Simulation summary

crystal  symmetry  method  result
Ca3Er2N6Pu  C2/m  DFT-r2SCAN  Pu local moment (4f moments not included) 2.34 μ_B
FeHo6Sb2  P-62m  r2SCAN+rVV10  Fe local moment (4f moments not included) 2.57 μ_B
Tm5Re2O12  C2/m  DFT-r2SCAN  Re local moment (4f moments not included) 0.23 μ_B
SmCo4B  P6/mmm  DFT-r2SCAN  B local moment (4f moments not included) -0.08 μ_B